| formula | space group | method | result |
|---|---|---|---|
| BaMg | Pm-3m | DFT-r2SCAN | volume per atom 42.0 Å^3/atom |
| RbFe2Cl2F5 | I4/mmm | DFT-r2SCAN | computed bandgap energy 2.18 eV |